Simulation summary

MACE-MPA-0 (machine-learned potential) run on ordered Mg0.5Zn0.5O (R-3m), neutral vacancy on the Mg sublattice (VMg), 28-atom supercell under +2.4% (0001) biaxial strain ({111} of the parent cubic lattice), pure-element chemical potentials finished: defect formation enthalpy ΔHf = 6.00 eV
DFT-PBE run on Co3NiSi8 (I4/mmm), neutral interstitial O atom (O_{i}), relative to the pure elements, supercell of 24 atoms finished: defect formation enthalpy ΔHf = -0.57 eV
DFT-r2SCAN run on Ba2CuO2Cl (R-3m), neutral O interstitial (O_{i}), relative to the pure elements, supercell of 24 atoms (remark: doubtful: it includes the strain energy of another functional's geometry) finished: defect formation enthalpy ΔHf = -0.91 eV
DFT-PBEsol run on ordered In0.5Ga0.5As (P3m1), neutral vacancy on the As sublattice (VAs) (next to 4 Ga), relative to the pure elements, supercell of 32 atoms finished: defect formation enthalpy ΔHf = 2.86 eV
DFT (LDA) run on WGeSi (Fmm2), neutral Si on the Ge site (SiGe) (next to 1 Ge, 4 Si and 5 W), relative to the pure elements, supercell of 27 atoms (remark: doubtful: it includes the strain energy of another functional's geometry) finished: defect formation enthalpy ΔHf = -0.58 eV
MACE-MPA-0 (machine-learned potential) run on ordered TiS0.5Se1.5 (P3m1), neutral vacancy on the Se sublattice (VSe) (site 2 of 3), relative to the pure elements, supercell of 24 atoms (remark: doubtful: it includes the strain energy of another functional's geometry) finished: defect formation enthalpy ΔHf = 1.95 eV
PET-OMAD-S+D3(BJ) (machine-learned potential) run on Ga2AlP2As (P3m1), neutral vacancy on the As sublattice (VAs), relative to the pure elements, supercell of 24 atoms finished: defect formation enthalpy ΔHf = 2.96 eV
WC run on Zn3S2Se (P2_1), neutral vacancy on the S sublattice (VS) (site 2 of 2), relative to the pure elements, supercell of 24 atoms (remark: doubtful: it includes the strain energy of another functional's geometry) finished: defect formation enthalpy ΔHf = 3.77 eV
DFT-r2SCAN run on B2AsSb (P-4m2), neutral interstitial O atom (O_{i}), relative to the pure elements, supercell of 32 atoms (remark: doubtful: it includes the strain energy of another functional's geometry) finished: defect formation enthalpy ΔHf = -1.15 eV
DFT-PBE run on In6Al (C2/m), neutral Al vacancy, 35-atom cell, Al-rich finished: defect formation enthalpy ΔHf = -0.19 eV
PET-OMat-S+D3(BJ) (machine-learned potential) run on ordered In0.75Ga0.25N (P3m1), neutral In on the Ga site (InGa), relative to the pure elements, supercell of 32 atoms finished: defect formation enthalpy ΔHf = 0.67 eV
rev-vdW-DF2 run on ordered Sn0.5Ge0.5O (P4/nmm), neutral vacancy on the O sublattice (VO) (next to 4 Sn), relative to the pure elements, supercell of 32 atoms finished: defect formation enthalpy ΔHf = 4.11 eV
MACE-MPA-0 (machine-learned potential) run on RbLi6BiO6 (R-3m), neutral vacancy on the Li sublattice (VLi), relative to the pure elements, supercell of 28 atoms finished: defect formation enthalpy ΔHf = 3.58 eV
DFT-PBEsol run on Y3InN4 (Pmmm), neutral interstitial Cu atom (Cu_{i}), relative to the pure elements, supercell of 32 atoms finished: defect formation enthalpy ΔHf = 3.82 eV
DFT-PBEsol run on Si5C4Ge (I-4), neutral H interstitial, 40-atom cell, from the pure elements (remark: doubtful: it includes the strain energy of another functional's geometry) finished: defect formation enthalpy ΔHf = 1.54 eV
DFT-PBE run on Zn5C2Te (P31m), neutral Zn vacancy (site 2 of 2), under -2% of biaxial strain in the (0001) plane (on the ordered crystal's own axes), 24-atom cell, from the pure elements finished: defect formation enthalpy ΔHf = 1.79 eV